{"formula": "orthorhombic Sr3Sn5", "sg": "#63", "case": "structure optimized with r2SCAN, axes chosen so that c > a > b", "xc": "HSE06", "resistivity–mean free path product for transport along a, constant-λ approximation [×10⁻¹⁶ Ω m²]": 47.0, "product of bulk resistivity and electron mean free path for current along b, with constant mean free path [×10⁻¹⁶ Ω m²]": 28.3, "product of bulk resistivity and electron mean free path for current along c, with constant mean free path [×10⁻¹⁶ Ω m²]": 28.4, "ρλ product (constant mean free path, from the direction-averaged conductivity) [×10⁻¹⁶ Ω m²]": 32.7}